At the HSE06 level, the (010) monoclinic B4P2AsSb surface (Cm) (5.0 Å thick) shows a surface formation energy of 1.5 J/m².

According to vdW-DF3-opt1, MgHfBi (P4/nmm) (remark: doubtful: it includes the strain energy of another functional's geometry) has a heat of formation of -0.3 eV per atom.